Computed values

Mg3Ga6Al (space group Immm) was studied in r2SCAN, where its average Bader volume per Mg atom equals 7.0 Å^3, its average Bader volume per Ga atom equals 24.5 Å^3 and its average Bader volume per Al atom equals 16.8 Å^3.
Ba2PdPtAu6 (space group C2/m) was studied in r2SCAN, where its average Bader volume per Ba atom equals 26.8 Å^3, its average Bader volume per Pd atom equals 21.4 Å^3, its average Bader volume per Pt atom equals 24.0 Å^3 and its average Bader volume per Au atom equals 24.2 Å^3.
hexagonal ScMnC₂ (space group P6₃/mmc) was studied in r2SCAN, where its average Bader volume per Sc atom equals 9.6 Å^3, its average Bader volume per Mn atom equals 9.9 Å^3 and its average Bader volume per C atom equals 11.5 Å^3.
Within r2SCAN, Cr3Pd12Al (space group P4/mmm) is found to have an average Bader volume per Cr atom of 10.7 Å^3, an average Bader volume per Pd atom of 16.3 Å^3 and an average Bader volume per Al atom of 7.1 Å^3.
Within r2SCAN, rhombohedral Er₂Rh₃Si (space group R-3m) is found to have an average Bader volume per Er atom of 14.8 Å^3, an average Bader volume per Rh atom of 19.2 Å^3 and an average Bader volume per Si atom of 13.8 Å^3.
cubic CaY₆Te₈ (space group Fm-3m) was studied in r2SCAN+rVV10, where its average Bader volume per Ca atom equals 14.2 Å^3, its average Bader volume per Y atom equals 17.0 Å^3 and its average Bader volume per Te atom equals 43.1 Å^3.
orthorhombic Sc₅Sb₂As₂ (space group Cmce) was studied in r2SCAN, where its average Bader volume per Sc atom equals 12.3 Å^3, its average Bader volume per Sb atom equals 38.8 Å^3 and its average Bader volume per As atom equals 29.1 Å^3.
orthorhombic Zr₄PtZn₃ (space group Pmm2) was studied in r2SCAN, where its average Bader volume per Zr atom equals 16.4 Å^3, its average Bader volume per Pt atom equals 25.7 Å^3 and its average Bader volume per Zn atom equals 20.1 Å^3.
Within r2SCAN+U, monoclinic SrFeF₄ (space group C2/c) is found to have an average Bader volume per Sr atom of 16.1 Å^3, an average Bader volume per Fe atom of 10.5 Å^3 and an average Bader volume per F atom of 14.9 Å^3.
orthorhombic BaSrSiO₄ (space group P2₁2₁2₁) was studied in r2SCAN, where its average Bader volume per Ba atom equals 23.0 Å^3, its average Bader volume per Sr atom equals 16.3 Å^3, its average Bader volume per Si atom equals 2.8 Å^3 and its average Bader volume per O atom equals 15.4 Å^3.
monoclinic LaPdGe₃ (space group P2/m) was studied in r2SCAN, where its average Bader volume per La atom equals 22.1 Å^3, its average Bader volume per Pd atom equals 20.2 Å^3 and its average Bader volume per Ge atom equals 20.8 Å^3.
orthorhombic ZrPd₈Al₂ (space group Immm) was studied in r2SCAN, where its average Bader volume per Zr atom equals 12.3 Å^3, its average Bader volume per Pd atom equals 18.2 Å^3 and its average Bader volume per Al atom equals 6.3 Å^3.
Sm3BeCrS7 (space group P63) was studied in r2SCAN, where its average Bader volume per Sm atom equals 17.7 Å^3, its average Bader volume per Be atom equals 2.0 Å^3, its average Bader volume per Cr atom equals 9.5 Å^3 and its average Bader volume per S atom equals 26.4 Å^3.
tetragonal TiRhIn (space group P4/mmm) was studied in r2SCAN, where its average Bader volume per Ti atom equals 11.1 Å^3, its average Bader volume per Rh atom equals 19.4 Å^3 and its average Bader volume per In atom equals 20.3 Å^3.
Within r2SCAN, BiMgTi(PO4)3 (space group R3c) is found to have an average Bader volume per Bi atom of 17.2 Å^3, an average Bader volume per Mg atom of 5.1 Å^3, an average Bader volume per Ti atom of 7.3 Å^3, an average Bader volume per P atom of 2.9 Å^3 and an average Bader volume per O atom of 15.1 Å^3.
Within r2SCAN, orthorhombic Ag₅AuSn₂ (space group Pbam) is found to have an average Bader volume per Ag atom of 17.9 Å^3, an average Bader volume per Au atom of 21.4 Å^3 and an average Bader volume per Sn atom of 20.0 Å^3.
Within r2SCAN, rhombohedral calcium hafnate (space group R-3) is found to have an average Bader volume per Ca atom of 11.9 Å^3, an average Bader volume per Hf atom of 10.2 Å^3 and an average Bader volume per O atom of 15.1 Å^3.
Within r2SCAN, YCu (space group Pm-3m) is found to have an average Bader volume per Y atom of 16.7 Å^3 and an average Bader volume per Cu atom of 24.8 Å^3.
tetragonal Ti₅Se₄ (space group I4/m) was studied in r2SCAN, where its average Bader volume per Ti atom equals 11.8 Å^3 and its average Bader volume per Se atom equals 26.7 Å^3.
monoclinic CaAgVO₄ (space group P2₁/m) was studied in r2SCAN, where its average Bader volume per Ag atom equals 23.4 Å^3, its average Bader volume per Ca atom equals 13.0 Å^3, its average Bader volume per V atom equals 7.4 Å^3 and its average Bader volume per O atom equals 16.6 Å^3.
Within r2SCAN+U, trigonal RaFeAtO₆ (space group P312) is found to have an average Bader volume per Ra atom of 30.3 Å^3, an average Bader volume per Fe atom of 7.8 Å^3, an average Bader volume per At atom of 11.6 Å^3 and an average Bader volume per O atom of 16.5 Å^3.
Within r2SCAN, UVP (space group Pnma) is found to have an average Bader volume per U atom of 18.7 Å^3, an average Bader volume per V atom of 11.2 Å^3 and an average Bader volume per P atom of 17.9 Å^3.
Within r2SCAN, tetragonal Sr₂Pt₃Ga₄Sn (space group P-4m2) is found to have an average Bader volume per Sr atom of 18.2 Å^3, an average Bader volume per Pt atom of 27.1 Å^3, an average Bader volume per Ga atom of 16.3 Å^3 and an average Bader volume per Sn atom of 23.7 Å^3.
Within r2SCAN+U, CaU2O6 (space group Immm) is found to have an average Bader volume per Ca atom of 11.0 Å^3, an average Bader volume per U atom of 14.8 Å^3 and an average Bader volume per O atom of 12.6 Å^3.